CsMg4PAs2 (P4/mmm, no. 123), biaxial ε∥ = +1%, (100) plane
functional: DFT-LDA
energy relative to the unstrained cell: 1.124 meV/atom
mean in-plane stress, positive in tension: 0.736 GPa

InGa2AlSb4 (indium gallium aluminum antimonide) (P-42m, no. 111), biaxial ε∥ = +1%, (001) plane
functional: DFT (PBEsol)
energy relative to the unstrained cell: 1.257 meV/atom
mean in-plane stress, positive in tension: 0.610 GPa

BaPbF6 (barium lead fluoride) (R-3, no. 148), +2.25% [1-100]/[0001] shear strain
functional: PET-MAD-S 1.6 (machine-learned potential)
energy relative to the unstrained cell: 0.337 meV/atom
shear stress: 0.320 GPa

B2 PdAl (Pm-3m), -1.2% biaxial strain in the (001) plane
functional: r2SCAN+rVV10
remark: doubtful: the k-mesh, or the interpolation on it, may be too coarse
energy relative to the unstrained cell: 0.666 meV/atom
mean in-plane stress, positive in tension: -1.262 GPa

zinc-blende SiGe, biaxial ε∥ = +1%, (110) plane
functional: DFT (PBEsol)
energy relative to the unstrained cell: 2.420 meV/atom
mean in-plane stress, positive in tension: 1.808 GPa

Pt7Ni (Fm-3m), +2% biaxial strain in the (001) plane
functional: MACE-MPA-0 (machine-learned potential)
energy relative to the unstrained cell: 6.929 meV/atom
mean in-plane stress, positive in tension: 3.395 GPa

V-Pt compound VPt3 (Pm-3m, no. 221), +3% [001] uniaxial strain
functional: CHGNet 0.3.0 (machine-learned potential)
energy relative to the unstrained cell: 2.629 meV/atom
uniaxial stress, positive in tension: 1.778 GPa

zinc-blende InP (F-43m, no. 216), biaxial ε∥ = -1.5%, (110) plane
functional: DFT (PBEsol)
energy relative to the unstrained cell: 4.683 meV/atom
mean in-plane stress, positive in tension: -1.966 GPa

Mg2GeO4 (Imma, no. 74), +1% [001] uniaxial strain
functional: GAM
energy relative to the unstrained cell: 0.405 meV/atom
uniaxial stress, positive in tension: 1.553 GPa

rock-salt SrSe (Fm-3m, no. 225), biaxial ε∥ = -1.2%, (001) plane
functional: mBEEF
energy relative to the unstrained cell: 3.605 meV/atom
mean in-plane stress, positive in tension: -1.391 GPa

Cs2PdH4 (cesium palladium hydride) (P4_2/mnm, no. 136), +2.4% [001] uniaxial strain
functional: r2SCAN meta-GGA
energy relative to the unstrained cell: 0.551 meV/atom
uniaxial stress, positive in tension: 0.301 GPa

2H-WSe2, +1.2% [11-20]/[1-100] shear strain
functional: PET-OMAD-S+D3(BJ) (machine-learned potential)
energy relative to the unstrained cell: 0.670 meV/atom
shear stress: 0.955 GPa

CaBi2O6 (calcium bismuth oxide) (P-31m, no. 162), biaxial ε∥ = +1%, (0001) plane
functional: BLYP+D3(BJ)
remark: doubtful: it relaxed to a cell whose proportions differ from the given one's by over 8%
energy relative to the unstrained cell: 1.734 meV/atom
mean in-plane stress, positive in tension: 1.794 GPa

MgZn2O3 (magnesium zinc oxide) (P3m1, no. 156), biaxial ε∥ = +1.5%, (0001) plane
functional: r2SCAN meta-GGA
energy relative to the unstrained cell: 4.079 meV/atom
mean in-plane stress, positive in tension: 3.878 GPa

SrNbNO2 (I4cm, no. 108), uniaxial [110] strain of +1%, laterally clamped
functional: r2SCAN+rVV10
energy relative to the unstrained cell: 1.225 meV/atom
uniaxial stress, positive in tension: 2.929 GPa

Cs2Cd2SnTe4 (cesium cadmium tin telluride) (C2/m, no. 12), -3% [100] uniaxial strain
functional: DFT-LDA
energy relative to the unstrained cell: 4.314 meV/atom
uniaxial stress, positive in tension: -1.342 GPa